1. gas-phase reaction FeCp2 + HF → FeCpF + CpH: transition-state theory on ωB97M(2)//PBE0-D3(BJ) (remark: not checked against measurements; far from the other functionals; the products need a change of spin; the barrier from the reactants' complex may be much higher) base-10 logarithm of the per-molecule reaction rate in s⁻¹ at 200 °C and p(co-reactant) = 100 Pa -27.4, base-10 logarithm of the per-molecule reaction rate in s⁻¹ at 300 °C and p(co-reactant) = 100 Pa -21.8, base-10 logarithm of the per-molecule reaction rate in s⁻¹ at 400 °C and p(co-reactant) = 100 Pa -17.8
2. gas-phase reaction Ti(OtBu)4 + NH3 → Ti(NH2)(OtBu)3 + tBuOH: transition-state theory on r2SCAN-D4//PBE0-D3(BJ) (remark: not checked against measurements; the saddle lies below the separated products; the barrier from the reactants' complex may be much higher) base-10 logarithm of the per-molecule reaction rate in s⁻¹ at 200 °C and p(co-reactant) = 100 Pa -5.5, base-10 logarithm of the per-molecule reaction rate in s⁻¹ at 300 °C and p(co-reactant) = 100 Pa -4.2, base-10 logarithm of the per-molecule reaction rate in s⁻¹ at 400 °C and p(co-reactant) = 100 Pa -3.3
3. gas-phase reaction Ru(EtCp)(dmpd) + H2O → Ru(EtCp)(OH) + Hdmpd, dmpd: 2,4-dimethylpentadienyl: transition-state theory on CCSD(T)//PBE0-D3(BJ) (remark: not checked against measurements; the saddle lies below the separated products; the barrier from the reactants' complex may be much higher) base-10 logarithm of the per-molecule reaction rate in s⁻¹ at 200 °C and p(co-reactant) = 100 Pa -11.6, base-10 logarithm of the per-molecule reaction rate in s⁻¹ at 300 °C and p(co-reactant) = 100 Pa -7.8, base-10 logarithm of the per-molecule reaction rate in s⁻¹ at 400 °C and p(co-reactant) = 100 Pa -6.0
4. gas-phase reaction Sr(dmap)2 + H2O → Sr(OH)(dmap) + Hdmap, dmap: 1-dimethylamino-2-propoxo: transition-state theory on PBE0-D3(BJ) (remark: not checked against measurements; the saddle lies below the separated products; the reactants first form a complex; the barrier from the reactants' complex may be much higher) base-10 logarithm of the per-molecule reaction rate in s⁻¹ at 200 °C and p(co-reactant) = 100 Pa 5.2, base-10 logarithm of the per-molecule reaction rate in s⁻¹ at 300 °C and p(co-reactant) = 100 Pa 6.0, base-10 logarithm of the per-molecule reaction rate in s⁻¹ at 400 °C and p(co-reactant) = 100 Pa 6.6
5. gas-phase reaction WCl5 + HF → WFCl4 + HCl: transition-state theory on ωB97M(2)//PBE0-D3(BJ) (remark: not checked against measurements; spin-orbit coupling is treated only roughly; the barrier from the reactants' complex may be much higher) base-10 logarithm of the per-molecule reaction rate in s⁻¹ at 200 °C and p(co-reactant) = 100 Pa 1.3, base-10 logarithm of the per-molecule reaction rate in s⁻¹ at 300 °C and p(co-reactant) = 100 Pa 1.6, base-10 logarithm of the per-molecule reaction rate in s⁻¹ at 400 °C and p(co-reactant) = 100 Pa 1.9
6. gas-phase reaction RuF5 + SiH4 → RuHF4 + SiH3F: transition-state theory on PBE0-D3(BJ) (remark: not checked against measurements; the reactants first form a complex; oxidative addition wasn't searched) base-10 logarithm of the per-molecule reaction rate in s⁻¹ at 400 °C and p(co-reactant) = 100 Pa 6.2
7. gas-phase reaction AsH2(tBu) + NH3 → AsH2(NH2) + isobutane: transition-state theory on PBE0-D3(BJ) (remark: not checked against measurements; the barrier from the reactants' complex may be much higher) base-10 logarithm of the per-molecule reaction rate in s⁻¹ at 200 °C and p(co-reactant) = 100 Pa -25.0, base-10 logarithm of the per-molecule reaction rate in s⁻¹ at 300 °C and p(co-reactant) = 100 Pa -20.2, base-10 logarithm of the per-molecule reaction rate in s⁻¹ at 400 °C and p(co-reactant) = 100 Pa -16.8
8. the gas-phase reaction SiMe3Cl + HF → SiMe2FCl + CH4: transition-state theory on ωB97M(2)//PBE0-D3(BJ) (remark: not checked against measurements; the barrier from the reactants' complex may be much higher) base-10 logarithm of the per-molecule reaction rate in s⁻¹ at 200 °C and p(co-reactant) = 100 Pa -13.0, base-10 logarithm of the per-molecule reaction rate in s⁻¹ at 300 °C and p(co-reactant) = 100 Pa -10.3, base-10 logarithm of the per-molecule reaction rate in s⁻¹ at 400 °C and p(co-reactant) = 100 Pa -8.4
9. gas-phase reaction GaMe2(OiPr) + H2O → GaMe(OH)(OiPr) + CH4: transition-state theory on PBE0-D3(BJ) (remark: not checked against measurements; the barrier from the reactants' complex may be much higher) base-10 logarithm of the per-molecule reaction rate in s⁻¹ at 200 °C and p(co-reactant) = 100 Pa -4.3, base-10 logarithm of the per-molecule reaction rate in s⁻¹ at 300 °C and p(co-reactant) = 100 Pa -3.1, base-10 logarithm of the per-molecule reaction rate in s⁻¹ at 400 °C and p(co-reactant) = 100 Pa -2.3
10. gas-phase reaction HfCp2Me2 + HF → HfCp2MeF + CH4: transition-state theory on ωB97M(2)//PBE0-D3(BJ) (remark: not checked against measurements; the reactants first form a complex; the barrier from the reactants' complex may be much higher) base-10 logarithm of the per-molecule reaction rate in s⁻¹ at 200 °C and p(co-reactant) = 100 Pa 1.8, base-10 logarithm of the per-molecule reaction rate in s⁻¹ at 300 °C and p(co-reactant) = 100 Pa 1.9, base-10 logarithm of the per-molecule reaction rate in s⁻¹ at 400 °C and p(co-reactant) = 100 Pa 2.0
11. gas-phase reaction InMe2(dmp) + H2O → InMe2(OH) + NMe2Pr, dmp: 3-dimethylaminopropyl: transition-state theory on CCSD(T)//PBE0-D3(BJ) (remark: not checked against measurements; the barrier from the reactants' complex may be much higher) base-10 logarithm of the per-molecule reaction rate in s⁻¹ at 200 °C and p(co-reactant) = 100 Pa -6.9, base-10 logarithm of the per-molecule reaction rate in s⁻¹ at 300 °C and p(co-reactant) = 100 Pa -5.3, base-10 logarithm of the per-molecule reaction rate in s⁻¹ at 400 °C and p(co-reactant) = 100 Pa -4.1
12. the gas-phase reaction Ru(EtCp)(dmpd) + H2O → Ru(dmpd)(OH) + EtCpH, dmpd: 2,4-dimethylpentadienyl: transition-state theory on CCSD(T)//PBE0-D3(BJ) (remark: not checked against measurements; the saddle lies below the separated products; the barrier from the reactants' complex may be much higher) base-10 logarithm of the per-molecule reaction rate in s⁻¹ at 200 °C and p(co-reactant) = 100 Pa -18.3, base-10 logarithm of the per-molecule reaction rate in s⁻¹ at 300 °C and p(co-reactant) = 100 Pa -14.7, base-10 logarithm of the per-molecule reaction rate in s⁻¹ at 400 °C and p(co-reactant) = 100 Pa -12.2